DFT results

r2SCAN meta-GGA predicts that Ga2NP (space group P3m1) (biaxially strained by -1.5% in the (0001) plane) has a density of states within about 0.2 eV of the Fermi level of 0.073 states/eV per atom.